an O dangling bond (backed by one Si) near the interface of SiO2 on Si(111) (model 2), 0.7 Å into the amorphous SiO2 from interface 2, total charge 0, reaction: O-H → bare O + H in a nearby bond by r2SCAN + transition-state theory with a kT/h prefactor (remark: one path at one site in one model; not checked against measurements) -> log10 of the ZPE-corrected forward rate constant in s⁻¹ at 125 °C -19.5, log10 of the ZPE-corrected forward rate constant in s⁻¹ at 400 °C -6.0, log10 k_−1 (k_−1 in s⁻¹, reverse step, ZPE-corrected) at 125 °C 4.1, log10 k_−1 (k_−1 in s⁻¹, reverse step, ZPE-corrected) at 400 °C 7.9